Calculations on Si–Si bond cleavage in Si(SiH3)(SnH3)(OH)-SiH3 (SiGeSn cluster model) by H2O in aqueous solution (3 further explicit waters, in pure water, direct path with no adduct) with PBE0-D3(BJ)/SMD//B3LYP-D4 (remark: this method missed its lab check) yield a Gibbs free energy of association of the separated reactants into the reactant complex at 25 °C of 7.3 kJ mol⁻¹, a free energy of the first transition state (Si–O bond formation, Si–Si bond breaking and hydrogen transfer) with respect to the isolated reactants at 25 °C of 116.2 kJ mol⁻¹, a Gibbs free energy change from the separated reactants to the bond-cleaved intermediate bearing a new group on the central atom at 25 °C of 96.3 kJ mol⁻¹, a G_rel of the 2nd TS (2 H transfers, T = 25 °C, zero at isolated reactants) of 114.2 kJ mol⁻¹ and a Gibbs energy ΔG of the post-reactive complex relative to the reactants at infinite separation (25 °C) of -52.8 kJ mol⁻¹.
With PBE0-D3(BJ)/SMD//B3LYP-D4, we obtain for the aqueous cleavage of the Si-O bond of Si(CH3)(OH)2-OH (a cluster model of a low-k organosilicate) by HF2⁻ (3 further explicit waters, etchant at 1 mol/L, associative path) (remark: this method missed its lab check) a Gibbs free energy of association of the separated reactants into the reactant complex at 25 °C of 6.0 kJ mol⁻¹, a Gibbs free energy of the first transition state (Si-F bond formation and H transfer) relative to the separated reactants at 25 °C of 68.1 kJ mol⁻¹, a Gibbs free energy of the first intermediate (adduct) relative to the separated reactants at 25 °C of 46.7 kJ mol⁻¹, a G_rel of the 2nd TS (2 H transfers, T = 25 °C, zero at isolated reactants) of 53.4 kJ mol⁻¹, a free energy of intermediate 2 (an adduct) with respect to the isolated reactants at 25 °C of 45.9 kJ mol⁻¹ and a ΔG(INT3, adduct) vs. separated reactants at 25 °C of 42.7 kJ mol⁻¹.
Calculations on the reaction of the HF2⁻ anion with Hf(OH)3–OHf(OH)3 (model compound for HfO2) that cleaves the Hf–O linkage in water (no further explicit waters, etchant at 1 mol/L, a path on which the metal first binds the new group) with ωB97M-V/C-PCM//B3LYP-D4 (remark: this method missed its lab check; includes the metal's uptake of water; the metal may hold too few waters; with so few waters the separated reactants lie too high, so the etchant seems too reactive; forms with a further bridge, which can be much lower, were left out) yield a Gibbs free energy of association of the separated reactants into the reactant complex at 25 °C of 8.5 kJ mol⁻¹, a free energy of intermediate 1 (bond not yet cleaved, new ligand other than water bound to the metal) at 25 °C with respect to the separated reactants of -67.7 kJ mol⁻¹, a G_rel(TS2) at 25 °C (Hf–F bond making, isolated reactants = 0) of -57.4 kJ mol⁻¹, a Gibbs energy of the 2nd intermediate with respect to the infinitely separated reactants at 25 °C (bond retained, new group other than water coordinated to the metal) of -140.1 kJ mol⁻¹, a G(TS3, H transfer) − G(isolated reactants) at 25 °C of -75.0 kJ mol⁻¹ and a TS4 Gibbs energy ΔG referenced to the separate reactants at 25 °C (Hf–O bond rupture) of -82.4 kJ mol⁻¹.
With r2SCAN-D4/SMD//B3LYP-D4, we obtain for Ge-H bond cleavage in Ge(SiH3)3-H (SiGe cluster model) by aqueous OH⁻ (3 further explicit waters, etchant at 1 mol/L, direct path with no adduct) (remark: this method missed its lab check) a Gibbs free energy of association of the separated reactants into the reactant complex at 25 °C of 34.3 kJ mol⁻¹, a Gibbs energy of the transition state relative to the separated reactants (2 Ge-O bonds form, Ge-H breaks and H transfer, 25 °C) of 113.0 kJ/mol and a Gibbs energy ΔG of the post-reactive complex relative to the reactants at infinite separation (25 °C) of 21.9 kJ mol⁻¹.